When AlAs (zincblende, F-43m) is measured, the electron affinity is 3.5 eV (298 K). With DFT (PBEsol), we obtain for wurtzite aluminum arsenide(10-10) surface in P63mc, #186 (d_slab = 10.4 Å) an E_vac − E_CBM of 3.9 eV.
With DFT (PBEsol), we obtain for ordered Sc0.6Ga0.4N(110) surface in I4/mmm, #139 (d_slab = 8.8 Å) an E_vac − E_CBM of 3.2 eV.
In the lab, ZrO2 (phase not stated) shows an electron affinity of 2.5 eV. Calculations on polar orthorhombic zirconia(100) surface (d_slab = 7.9 Å) with HSE06@PBE yield an E_vac − E_CBM of 3.1 eV.
Calculations on zinc-blende scandium nitride(110) surface (d_slab = 5.1 Å) with DFT (PBEsol) yield an E_vac − E_CBM of 2.3 eV.
Calculations on Sn3SeTe2(10-10) surface in P-3m1, #164 (d_slab = 15.1 Å) with LAK yield an E_vac − E_CBM of 3.9 eV.
Calculations on InGa2PAs2(100) surface in Imm2, #44 (d_slab = 4.1 Å) with DFT (PBEsol) yield an E_vac − E_CBM of 3.7 eV.
With hybrid DFT (HSE06), we obtain for the (110) surface of zinc-blende AlP in F-43m (7.8 Å film) an E_vac − E_CBM of 4.1 eV.
Calculations on the (11-20) surface of magnesium tin nitride (MgSnN2) in P3m1, #156 (d_slab = 3.4 Å) with rev-vdW-DF2 yield an E_vac − E_CBM of 4.6 eV.